First-principles data

At the r2SCAN level, iridium-193 Mössbauer spectra of Mn$_3$NiIr$_4$ (space group Pmmm) shows an average Mössbauer isomer shift (IS) referenced to iridium metal of 0.77 mm/s.
At the r2SCAN level, iridium-193 Mössbauer spectra of Ir$_4$PdGa$_5$ (space group P4/mmm) shows an average Mössbauer isomer shift (IS) referenced to iridium metal of -1.00 mm/s.
At the r2SCAN level, iridium-193 Mössbauer spectra of La$_3$Ir$_4$Si$_4$ (space group Immm) shows an average Mössbauer isomer shift (IS) referenced to iridium metal of 0.66 mm/s.
At the r2SCAN level, the 193Ir Mössbauer spectrum of NbCoIr2 (space group Amm2) shows an average Mössbauer isomer shift (IS) referenced to iridium metal of 0.99 mm/s.
At the r2SCAN level, iridium-193 Mössbauer spectra of MgTa$_4$Ir$_5$ (space group P4/mmm) shows an average Mössbauer isomer shift (IS) referenced to iridium metal of 0.84 mm/s.
According to r2SCAN, iridium-193 Mössbauer spectra of La$_2$Ir$_3$ZnSn$_4$ (space group P$\bar{4}$m2) has an average Mössbauer isomer shift (IS) referenced to iridium metal of -0.04 mm/s.
According to r2SCAN, iridium-193 Mössbauer spectra of Ba$_4$TiIr$_2$O$_{10}$ (space group Cmc2$_1$) has an average Mössbauer isomer shift (IS) referenced to iridium metal of -0.79 mm/s.
According to r2SCAN, iridium-193 Mössbauer spectra of Rh$_5$Ir$_7$ (space group C2/m) has an average Mössbauer isomer shift (IS) referenced to iridium metal of 0.32 mm/s.
At the r2SCAN level, the 193Ir Mössbauer spectrum of W5RhIr6 (space group Immm) shows an average Mössbauer isomer shift (IS) referenced to iridium metal of 0.73 mm/s.
At the r2SCAN level, iridium-193 Mössbauer spectra of YIr$_2$Si$_4$ (space group Pnma) shows an average Mössbauer isomer shift (IS) referenced to iridium metal of 0.72 mm/s.
At the r2SCAN level, the 193Ir Mössbauer spectrum of MnRh12Ir3 (space group P4/mmm) shows an average Mössbauer isomer shift (IS) referenced to iridium metal of 0.70 mm/s.
At the r2SCAN level, iridium-193 Mössbauer spectra of Ni$_2$Ir (space group Cm) shows an average Mössbauer isomer shift (IS) referenced to iridium metal of 0.82 mm/s.
According to r2SCAN, the 193Ir Mössbauer spectrum of Mg2Ir5SnB2 (space group P4/mbm) has an average Mössbauer isomer shift (IS) referenced to iridium metal of -0.67 mm/s.
According to r2SCAN, iridium-193 Mössbauer spectra of VRuIr$_6$ (space group P4/mmm) has an average Mössbauer isomer shift (IS) referenced to iridium metal of 0.55 mm/s.
According to r2SCAN, iridium-193 Mössbauer spectra of TiIr$_3$Al$_2$ (space group P4/mmm) has an average Mössbauer isomer shift (IS) referenced to iridium metal of 0.25 mm/s.
At the r2SCAN level, iridium-193 Mössbauer spectra of La$_3$Ir$_4$Zn$_7$ (space group C2/m) shows an average Mössbauer isomer shift (IS) referenced to iridium metal of 1.07 mm/s.
According to r2SCAN, iridium-193 Mössbauer spectra of Ir$_4$AgB$_3$ (space group Pmmm) has an average Mössbauer isomer shift (IS) referenced to iridium metal of -0.50 mm/s.
According to r2SCAN, iridium-193 Mössbauer spectra of V$_3$Ir$_7$ (space group C2/m) has an average Mössbauer isomer shift (IS) referenced to iridium metal of 0.77 mm/s.
According to r2SCAN, the 193Ir Mössbauer spectrum of Zr2Ir4P3 (space group P-62m) has an average Mössbauer isomer shift (IS) referenced to iridium metal of -0.43 mm/s.
At the r2SCAN level, iridium-193 Mössbauer spectra of Sr$_2$Ir$_5$Zn$_{12}$ (space group R$\bar{3}$m) shows an average Mössbauer isomer shift (IS) referenced to iridium metal of -0.31 mm/s.
At the r2SCAN level, iridium-193 Mössbauer spectra of RuIr$_6$Ga (space group P4/mmm) shows an average Mössbauer isomer shift (IS) referenced to iridium metal of 0.07 mm/s.
According to r2SCAN, iridium-193 Mössbauer spectra of Ti$_5$MnIr$_6$ (space group P2/m) has an average Mössbauer isomer shift (IS) referenced to iridium metal of 1.16 mm/s.
At the r2SCAN level, iridium-193 Mössbauer spectra of Ta$_2$Co$_3$Ir$_3$ (space group Pmmm) shows an average Mössbauer isomer shift (IS) referenced to iridium metal of 1.08 mm/s.
At the r2SCAN level, iridium-193 Mössbauer spectra of Y$_2$Ir$_4$CuSi$_3$ (space group P$\bar{4}$m2) shows an average Mössbauer isomer shift (IS) referenced to iridium metal of 0.72 mm/s.